Computed values

Formula & System & Theory & Remark & ¹¹⁵In quadrupole coupling C_Q (eQV_zz/h) [MHz] \\
\hline
InGaZnO$_4$ in the amorphous phase & In atom (bonded to 4 O and 1 H; to 5 O without the defect; 1.97 Å from the defect) at an O vacancy holding two H (charge +2; as one H on metal and a hydroxyl; the missing O was bonded to 2 In and 1 Zn; nearest metals In at 2.0 Å, In at 2.3 Å, Zn at 2.7 Å, Ga at 3.4 Å and Ga at 3.6 Å) & LAK on r2SCAN geometries & such values missed their lab check, which had only other elements; a learned potential made the glass; the structure isn't a minimum in HSE06 & -220 \\